Calculated properties

| Formula | Space group | Case | Theory | Result |
|---|---|---|---|---|
| orthorhombic GaAu4Pt2 | Cmmm, no. 65 | - | r2SCAN | rms Fermi velocity 6.47 10⁵ m/s; a-axis plasma energy ħω_p 4.08 eV; Drude plasma frequency for E ∥ b 2.52 eV; c-axis plasma frequency 4.69 eV |
| trigonal MgCaNaSbSe | P3m1, no. 156 | - | r2SCAN | formation enthalpy -1.2 eV atom⁻¹ |
| Cu4Se5S | Pmmn | - | r2SCAN | mean atomic volume 19 A^3/atom |
| tetragonal Al3CuDy | I4mm, no. 107 | - | r2SCAN | ρ(300 K) for 8 nm × 8 nm wire from r2SCAN 34.7 μΩ-cm |
| monoclinic Bi2SnCs5P | P2_1/c, no. 14 | - | r2SCAN+rVV10 | bulk modulus K 14 GPa |
| hexagonal Pd3K2Te4 | P6_222, no. 180 | - | Boltzmann equation in r2SCAN | r2SCAN BTE coherent share of κ_lat at 300 K 26.00 %; lattice thermal conductivity anisotropy ratio κ_max/κ_min at 300 K (BTE, r2SCAN) 2.29; minimum over directions of the lattice thermal conductivity κ_l at 300 K from r2SCAN Boltzmann transport 0.22 W m⁻¹ K⁻¹; average relative linewidth ⟨Γ/ω⟩ at 300 K from the r2SCAN phonon Boltzmann equation 5.90 %; isotropic average of the lattice thermal conductivity at 300 K at the r2SCAN level 0.40 W m⁻¹ K⁻¹ |
| orthorhombic VScB3 | Cmcm, no. 63 | - | r2SCAN | formation enthalpy -0.5 eV atom⁻¹ |
| cubic ZnCo2O4 (zinc cobaltite) | Fd-3m, no. 227 | temperature: 300 | r2SCAN+U | r²SCAN+U Boltzmann transport lattice thermal conductivity κ_lat along [001] at 300 K 61.52 W m⁻¹ K⁻¹ |
| tetragonal Zn2HgTe2I2 | P-4m2, no. 115 | - | r2SCAN+rVV10 | mean atomic volume 34 A^3/atom |
| rhombohedral MoTl3F6 | R-3, no. 148 | - | r2SCAN+U | formation enthalpy -2.3 eV atom⁻¹ |
| rhombohedral V2Al2S5 | R3m, no. 160 | - | r2SCAN+rVV10 | density 3.09 g/cc; formation energy ΔE_cp relative to the most competing phases 13 meV/atom; atomization energy per atom 4.92 eV atom⁻¹ |
| tetragonal BiSnRb | I-42d, no. 122 | - | r2SCAN | r2SCAN-BTE phonon thermal conductivity at 300 K, maximised over all directions 0.29 W m⁻¹ K⁻¹ |
| triclinic Mg2Zn3Br6O8H8 | P-1, no. 2 | - | r2SCAN+rVV10 with independent particles and HSE06's gap, at 589 nm | optical birefringence at λ = 589 nm (provided ħω is below the direct bandgap) 2.352; refractive index at 589 nm (for photon energies below the direct gap) 2.71 |
| rhombohedral V3Mn3Mg7O13 | R3, no. 146 | - | r2SCAN | mean atomic volume 10 A^3/atom |
| rhombohedral Al4MnAs4Se | R3m, no. 160 | - | HSE06 | magnetic moment 0.0 μ_B/atom |
| monoclinic SbAsSe2S | P2_1/c, no. 14 | wavelength: 430, thickness: 500, diameter: 20, bias: 1.2, gap: HSE06, bands: semilocal | a photodiode's simulation (drift-diffusion, with HSE06's gap and AMSET on r2SCAN's bands) | PD bandwidth 14.67 GHz; quantum efficiency at a wavelength of 430 nm 100 %; product of 3 dB bandwidth and QE 14.67 GHz; photodiode saturation current density 2279.5 A/cm² |
| tetragonal CdNi | P4/mmm, no. 123 | - | r2SCAN | density 9.70 g/cc; formation energy ΔE_cp relative to the most competing phases 101 meV/atom; atomization energy per atom 2.77 eV atom⁻¹; density of states at the Fermi energy 0.36 per eV per atom |
| CuAu-I ordered GaInAs2 | P-4m2, no. 115 | temperature: 300, mass of: Ga, mass: 114.8 | Boltzmann equation in r2SCAN+rVV10, with Ga's mass set to 114.8 | relative coherence contribution to the lattice thermal conductivity at 300 K (BTE, r2SCAN, one element's mass changed) 0.00 %; relative weight of four-phonon processes in the scattering of heat-conducting phonons at 300 K after changing the mass of one atomic species (r2SCAN Boltzmann transport) 16.0 %; mean free path above which phonons carry half of the heat at 300 K (Boltzmann transport equation, r²SCAN, altered mass for one element) 388.9 nm; lattice thermal conductivity along the a axis at 300 K from the Boltzmann transport equation in r2SCAN with the atomic mass of one element changed 25.77 W m⁻¹ K⁻¹; r2SCAN lattice thermal conductivity κ_lat in the b direction at 300 K from the Boltzmann transport equation with one element's mass altered 25.77 W m⁻¹ K⁻¹; c-axis lattice thermal conductivity at 300 K from the Boltzmann transport equation in r2SCAN with the atomic mass of one element altered 24.27 W m⁻¹ K⁻¹ |
| BaSr3In6Ga2Ge15 | R3 | - | r2SCAN | mean atomic volume 26 A^3/atom |
| orthorhombic NiLaCaN2 | Pnma, no. 62 | - | r2SCAN | mean atomic volume 16 A^3/atom |
| trigonal Hf2CaN3 | P-3m1, no. 164 | - | the RPA on the rivals' mixture (on r2SCAN's orbitals) | E_RPA(compound) − E_RPA(competing phases) 12 meV/atom |
| cubic Ag6Ge4Si6P12S | I-43m, no. 217 | - | r2SCAN | density 4.39 g/cc; formation energy ΔE_cp relative to the most competing phases 37 meV/atom; atomization energy per atom 3.74 eV atom⁻¹ |
| orthorhombic Au8Si3 | Ibam, no. 72 | - | r2SCAN | rms Fermi velocity 5.73 10⁵ m/s; a-axis plasma energy ħω_p 3.97 eV; Drude plasma frequency for E ∥ b 3.27 eV; c-axis plasma frequency 4.63 eV |
| rhombohedral Pt2CsS3 | R-3m, no. 166 | - | r2SCAN with the gap of HSE06, with independent particles | optical constant k of the film at 193 nm 1.11; index of refraction of the film at 193 nm 2.18 |
| orthorhombic AlCrMoB2 | Cmcm, no. 63 | - | r2SCAN | density 6.27 g/cc; atomization energy per atom 5.43 eV atom⁻¹; density of states at the Fermi energy 0.242 per eV per atom |
| B8 beryllium telluride | - | - | r2SCAN+rVV10 | mean atomic volume 19 A^3/atom |
| monoclinic In6S7 (hexaindium heptasulfide) | P2_1/m, no. 11 | - | r2SCAN | density 4.98 g/cc; formation energy ΔE_cp relative to the most competing phases 23 meV/atom; atomization energy per atom 3.40 eV atom⁻¹ |
| tetragonal AuCuZr2Hf2(1 0 3) surface | P4/mmm, no. 123 | - | r2SCAN | WF 4.0 eV |
| RbFeF6 | R-3 | - | r2SCAN+U | mean atomic volume 15 A^3/atom |
| triclinic Re2Rb4O9 | P1, no. 1 | gap: G0W0, wavelength: 470, thickness: 500 | an independent-particle absorption spectrum (r2SCAN, shifted to G0W0's gap) | calculated optical absorption edge minus bandgap 0.09 eV; 470 nm refractive index 1.76; birefringence at a wavelength of 470 nm 0.091 |
| tetragonal Be2CuBSe4(1 0 3) surface | I-42m, no. 121 | - | r2SCAN+rVV10 | γ_surf 0.8 J/m² |
| tetragonal ScHS | P4_2mc, no. 105 | - | HSE06 | calculated band-gap energy 2.4 eV |